formula & space group & case & functional & remark & result \\
\hline
amorphous InGaZnO4 (cooled at 270 K/ps) & - & O atom (neighbours In at 2.09 Å (which has 5 O), In at 2.20 Å (6 O), In at 2.36 Å (5 O), In at 2.50 Å (6 O); 3.47 Å from the defect) at an O vacancy holding one H (charge 0; as H on metal; the missing O was bonded to 1 In, 1 Ga and 2 Zn; nearest metals Zn at 1.7 Å, In at 2.1 Å, Ga at 2.3 Å, Zn at 2.4 Å and In at 3.4 Å) & LAK on r2SCAN geometries & a learned potential made the glass; it may ionize in a larger cell; this form is never the stable one in HSE06 & net s spin on the atom (in its PAW sphere) 0.005 electrons; net p spin on the atom (in its PAW sphere) 0.044 electrons \\
glassy SiO$_2$ of low density & - & one HF molecule, at one cell's bottleneck, centred 2.9 Å from the nearest atom of the undisturbed glass, closest contact H to O 2.25 Å, at the transition state & r2SCAN+rVV10 & the glass is a bond-switching model; a lower path may be missing & Bader charge of the molecule -0.02 e; bond length in the molecule 0.935 Å; largest displacement of an atom of the glass 0.06 Å; strain energy of the glass 0.02 eV \\
amorphous HfO2 with 6.7 OH per nm² & - & tricarbonyl(trimethylenemethane)ruthenium adsorbed on a full inhibitor layer of aniline (bound by aniline + OH* → C6H6N* + H2O; 4.2 per nm²), 1.19 nm² cell & optB88-vdW//r2SCAN+rVV10 & not checked against measurements; one patch of a glass that a learned potential made & molecular adsorption energy (negative if bound) -0.63 eV \\
Ru(0001), with a quarter layer of O in hcp hollows (2×2) & - & N atom (bonded to 3 H, and to Ru of the surface) of intact adsorbed NH3, coverage 0.99 per nm² & r2SCAN ΔSCF on r2SCAN+rVV10 geometries & - & core-level N 1s binding energy (from the Fermi level, calibrated to one measured line) 400.11 eV \\
polar orthorhombic (Pca21) ZrO2 with Ge on 6.25% of the cation sites & - & (001) film at -3% biaxial strain, one quasi-random Zr30Ge2O64 cell, single domain, axis 1 the long one and 3 along the polarization as counted from fluorite & DFT-r2SCAN & not checked against measurements & piezoelectric constant d33,f of a clamped film (along its normal) -1.72 pm/V \\
Si & Fd$\bar{3}$m & in biaxial tension in (111), equal strains in the plane, free along its normal & DFT-r2SCAN & - & distance between the Si-Si neighbours that the load stretches most (at 0% biaxial strain) 2.356 Å; distance between the Si-Si neighbours that the load stretches most (at 0.8% biaxial strain) 2.369 Å; distance between the Si-Si neighbours that the load stretches most (at 2% biaxial strain) 2.389 Å; distance between the Si-Si neighbours that the load stretches most (at 4% biaxial strain) 2.424 Å; distance between the Si-Si neighbours that the load stretches most (at 6% biaxial strain) 2.461 Å; distance between the Si-Si neighbours that the load stretches most (at 8% biaxial strain) 2.499 Å \\